Calculated properties

compound  system  functional  remark  net p spin on the atom (in its PAW sphere) [electrons]
α-quartz silica  defect pair of an arsenic-on-silicon substitution and a nitrogen-on-oxygen substitution (As_Si–N_O), charge +1, spin 1/2, about C1 symmetry, nucleus: O with 2 Si at 1.60 to 1.62 Å, 2.67 Å from the atom with the most spin  hybrid DFT (HSE06)  -  0.037
m-hafnium oxide  phosphorus-on-oxygen substitution (P_O), charge +2, spin 1/2, on the O site with 3 Hf at a mean 2.08 Å, about C1 symmetry, nucleus: O with 4 Hf at 2.04 to 2.27 Å, 2.55 Å from the atom with the most spin  hybrid DFT (HSE06)  this charge is never the stable one  0.016